zinc-blende GaAs [F-43m], Hg on Ga's site, charge -1, atom: Ga with 4 As at 2.41 to 2.46 Å, 4.0 Å from the defect by r2SCAN ΔSCF (remark: such values missed their lab check, which had only other elements; one k-point can split like atoms by about 0.3 eV) → Ga 2p core-electron binding energy shift (ΔCEBE) relative to the pristine lattice -0.29 eV, initial-state component of the gallium 2p XPS chemical shift, referenced to the defect-free host -0.28 eV, core-hole screening component of the gallium 2p XPS chemical shift vs. the defect-free crystal -0.01 eV
amorphous oxide of Ga and Zn in the atomic ratio 5:1, Ga atom (with a share of the trapped electrons; neighbours O at 1.89, 1.94 and 1.95 Å; nearest metal Ga at 2.49 Å; 2.39 Å from the defect) at interstitial H (charge -1; as a hydroxyl; nearest metals Ga at 2.4 Å, Ga at 2.5 Å, Ga at 2.6 Å, Ga at 2.6 Å and Ga at 2.9 Å) by HSE06 ΔSCF on r2SCAN geometries (remark: not checked against measurements; a learned potential made the glass; metals trap two of the electrons; includes a lasting rearrangement of the glass; without the cell's charged background, about 0.2 eV higher per unit of positive charge) → Ga 2p core-level binding energy shift relative to the Ga average in the defect-free film -0.16 eV
amorphous oxide of In and Ga in the atomic ratio 1:5, Ga atom (with a share of the trapped electrons; neighbours O at 1.89, 1.95 and 1.97 Å; nearest metal Ga at 2.52 Å; 1.97 Å from the defect) at an O vacancy holding one H (charge -1; as H on metal; the missing O was bonded to 1 In and 2 Ga; nearest metals Ga at 1.3 Å, Ga at 2.0 Å, In at 2.2 Å, Ga at 3.5 Å and Ga at 3.6 Å) by LAK ΔSCF on r2SCAN geometries (remark: not checked against measurements; a learned potential made the glass; metals trap two of the electrons, and in HSE06 such forms are almost never as stable as charge +1; without the cell's charged background, about 0.2 eV higher per unit of positive charge) → Ga 2p core-level binding energy shift relative to the Ga average in the defect-free film -1.20 eV
amorphous oxide of In and Ga in the atomic ratio 2:1, Ga atom (neighbours O at 1.82, 1.86, 1.86 and 1.90 Å; nearest metal Ga at 2.90 Å; 3.57 Å from the defect) at interstitial H (charge +1; as a hydroxyl; nearest metals In at 2.5 Å, Ga at 2.6 Å, In at 2.6 Å, Ga at 2.8 Å and In at 2.8 Å) by r2SCAN ΔSCF (remark: not checked against measurements; a learned potential made the glass; without the cell's charged background, about 0.2 eV higher per unit of positive charge) → Ga 2p core-level binding energy shift relative to the Ga average in the defect-free film 0.20 eV